Calculated properties

At the r2SCAN level, Sc2Ti2N3 (C2/m) shows a C_abs/V of a small sphere in water (400–700 nm) of 21 μm²/μm³ and a C_abs/V of a small sphere in water (700–1350 nm) of 8.0 μm²/μm³.

According to r2SCAN, VTi5C4 (C2/m, monoclinic) has a C_abs/V of a small sphere in water (400–700 nm) of 15 μm²/μm³ and a C_abs/V of a small sphere in water (700–1350 nm) of 5.3 μm²/μm³.

At the r2SCAN level, AuPd5Si (P4/mmm, tetragonal) shows a C_abs/V of a small sphere in water (400–700 nm) of 19 μm²/μm³ and a C_abs/V of a small sphere in water (700–1350 nm) of 5.2 μm²/μm³.

According to r2SCAN, Pd2Y2Ge (C2/c, monoclinic) has a C_abs/V of a small sphere in water (400–700 nm) of 18 μm²/μm³ and a C_abs/V of a small sphere in water (700–1350 nm) of 4.9 μm²/μm³.

According to r²SCAN+rVV10, BiHgAs (R3m, rhombohedral) has a C_abs/V of a small sphere in water (400–700 nm) of 8.2 μm²/μm³ and a C_abs/V of a small sphere in water (700–1350 nm) of 2.3 μm²/μm³.

At the r2SCAN level, Pd3Sc2Ca (P4/mmm, tetragonal) shows a C_abs/V of a small sphere in water (400–700 nm) of 35 μm²/μm³ and a C_abs/V of a small sphere in water (700–1350 nm) of 5.4 μm²/μm³.

According to r2SCAN, In4Ca (C2/m, monoclinic) has a C_abs/V of a small sphere in water (400–700 nm) of 9.5 μm²/μm³ and a C_abs/V of a small sphere in water (700–1350 nm) of 3.3 μm²/μm³.

According to r2SCAN, Pd8BiP2 (C2/m) has a C_abs/V of a small sphere in water (400–700 nm) of 20 μm²/μm³ and a C_abs/V of a small sphere in water (700–1350 nm) of 5.7 μm²/μm³.